Calculated properties

1. ZrPt8 (I4/mmm): r2SCAN volume 16 A^3/atom
2. GdMo16O44 (R-3): r2SCAN volume 15 A^3/atom